Calculated properties

[optB86b-vdW] HfSnTe3S [Pm] (remark: doubtful): density of states within about 0.2 eV of the Fermi level = 0.223 states/eV per atom
[DFT (PBE)] InGaSb₂N₄ [R3m]: density of states within about 0.2 eV of the Fermi level = 0.177 states/eV per atom
[LDA (VWN)] LaMnZn2 [P4/mmm]: density of states within about 0.2 eV of the Fermi level = 0.813 states/eV per atom, mean Fermi velocity = 3.439 10⁵ m/s, spin polarisation near the Fermi level = -16.51 %, largest spin moment on one atom = 3.202 μB
[DFT-LDA] Ni2In-type Mn2Sn [P63/mmc] (remark: doubtful): density of states within about 0.2 eV of the Fermi level = 0.967 states/eV per atom